DFT results

Rh2CdZn (Fm-3m) | the RPA on the bulk modulus (on r²SCAN's orbitals) | bulk modulus in the random-phase approximation 164 GPa
CuMgO2 (C2/m, #12) | DFT-r2SCAN | modulus of rigidity 81 GPa | Young's modulus 207 GPa
K5SiN3 (P-1) | DFT-r2SCAN | mean atomic volume 35.6 A^3/atom
CoFe2Ir3 (310) (Cmmm, #65) | DFT-r2SCAN | surface formation energy 2.77 J/m2
indium bismuthide (P4_2/mnm, #136) | r²SCAN+rVV10 | formation energy per atom 0.04 eV per atom
Fe4Se5V (P2_1/m, #11) | r²SCAN+rVV10 | mean atomic volume 20.4 A^3/atom
CFeY (P4_2/mmc, #131) | DFT-PBEsol | bulk modulus 141 GPa
CaAg4O3 (P-1) | DFT-r2SCAN | crystallographic density Dx 6.45 g/cm3 | energy above the convex hull of competing phases 73 meV atom⁻¹ | E_coh 3.62 eV per atom
Mo3N4P (P-31m, #162) | r²SCAN+rVV10 | crystallographic density Dx 6.92 g/cm3 | energy above the convex hull of competing phases 73 meV atom⁻¹ | E_coh 5.65 eV per atom | D(EF) 0.10 per eV per atom
CoF3 (Cmmm) | r²SCAN+U | bulk modulus 118 GPa
BiGeSe4 (P6_3/mmc, #194) | r²SCAN+rVV10 | crystallographic density Dx 6.53 g/cm3 | energy above the convex hull of competing phases 281 meV atom⁻¹ | E_coh 2.95 eV per atom | D(EF) 0.37 per eV per atom
Sc2Ir5GaB2 (P4/mbm) | DFT-r2SCAN | mean atomic volume 13.3 A^3/atom
GaN4SbZn2 (Pc, #7) | r²SCAN+rVV10 | net spin moment 0.00 μ_B/atom
B2 MgAu (Pm-3m) | DFT-r2SCAN | calculated bandgap 0.00 eV
Zr6Ta2NbC2N7 (R3m) | DFT-r2SCAN | modulus of rigidity 179 GPa | Young's modulus 443 GPa
Mo2O7Zn (P-1, #2) | DFT-HSE06 | calculated bandgap 3.49 eV